Simulation summary

PBEsol on r²SCAN geometries predicts that Au substituting for Zr in amorphous Ru50Zr50 (arithmetic mean over sites) (remark: the same calculation in r2SCAN missed its lab check; a learned potential made the glass; some hops end in hardly any well; only 1 site gave a value; sites were chosen for an easy hop of the host's atom) has an activation energy of the vacancy hop relative to Zr's own (barrier difference less binding) of 0.05 eV.
RPBE on r²SCAN geometries gives Pd substituting for Zr in amorphous Ru50Zr50 (arithmetic mean over sites) (remark: the same calculation in r2SCAN missed its lab check; a learned potential made the glass; some hops end in hardly any well; only 1 site gave a value; sites were chosen for an easy hop of the host's atom) an activation energy of the vacancy hop relative to Zr's own (barrier difference less binding) of 0.00 eV.
r²SCAN predicts that Zn substituting for Zr in amorphous Zr41Si11N48 (arithmetic mean over sites) (remark: not checked against measurements; a learned potential made the glass; other atoms move most in some hops; some hops don't start from their lowest state; some hops differ from the host atom's; only 2 sites gave a value; sites were chosen for an easy hop of the host's atom) has an activation energy of the vacancy hop relative to Zr's own (barrier difference less binding) of -1.53 eV.